Calculated properties

r2SCAN+rVV10 run on bare, unpassivated NiSi(010) (space group No. 62, Pnma setting, b shortest), Ge atom (in Cl2Ge; bonded to 2 Cl, and to Ni of the surface) of reacted GeCl4 (split into Cl3Ge (on Ni and Si) and Cl (on Si)), coverage 0.89 per nm² (remark: the thin slab distorts; the surface is metastable, as it has a lower form; other products may be lower) finished: distance from Ge to its nearest bonded Cl neighbour = 2.16 Å, length of the longest germanium–chlorine bond = 2.60 Å, r(Ge_ads–Ni_surf) = 2.27 Å, height along the surface normal, measured from the adsorbate-free slab's topmost heavy atom = 2.1 Å